Simulation summary

compound	system	theory	remark	energy of the final state relative to the neutral dangling bond alone and HF in the gas [eV]
Si dangling bond with three Si back-bonds in the near-interface region of Si(001) covered by SiO2, model 3	0.8 Å into the Si from interface 2, total charge 0, reaction: Si• + HF → Si-F + H	HSE06	one path at one site in one model; the released atom ends up bonded, not free; the products have a lower arrangement; not checked against measurements	-0.22
unsaturated Si bond on an Si atom bonded to one Ge, one O and one Si near the interface of HfO2/SiO2 on Si0.5Ge0.5(001) with the in-plane lattice constant of Si	0.4 Å into the Si0.5Ge0.5 from interface 4, the lower (001) face of Si0.5Ge0.5 against SiO2, total charge 0, reaction: among the atoms of Si• + HF, a step that breaks Hf-F and forms Si-F	r²SCAN+rVV10	one path at one site in one model; the products have a lower arrangement; not checked against measurements	-1.30